DFT results

When the reaction Si-CH3 + HCl → Si-Cl + CH4 of one molecule with one Si-CH3 bond in amorphous Si$_{36}$N$_{22}$C$_{28}$H$_{54}$ (SiCN:H, [H] = 39 at.%) (at one 1.87 Å bond picked as typical, with the attacked Si bonded to 1 H and 3 C, and the leaving C to 3 H and 1 Si at angles of 105°, 113° and 114° to the bond) is calculated with rev-vdW-DF2 on r²SCAN+rVV10 geometries (remark: not checked against measurements; the glass is a bond-switching model), the energy of the molecule beside the bond before it reacts (relative to the free gas and the empty glass) is -0.60 eV.

When the reaction Si-Si + NH3 → Si-NH2 + H-Si of one molecule with one Si-Si bond in hydrogenated amorphous silicon carbide (SiC:H) with 42% H (modelled as Si40C44H60) (at one 2.47 Å bond picked for a low transition state, with the attacked Si bonded to 3 C and 1 Si, and the leaving Si to 3 C and 1 Si at angles of 101°, 110° and 119° to the bond) is calculated with PBE0-D3(BJ) on r²SCAN+rVV10 geometries (remark: not checked against measurements; the glass is a bond-switching model), the energy of the molecule beside the bond before it reacts (relative to the free gas and the empty glass) is 0.64 eV.